DFT results

hexagonal delafossite CuScO2, Ta substituting for Sc (Ta_{Sc}), 1 in 8 by r2SCAN -> theoretical widest gap near the Fermi level 1.178 eV, theoretical gap between filled and empty levels 1.178 eV; vs expt.: undoped CuScO2 (phase not stated): band gap 3.5 eV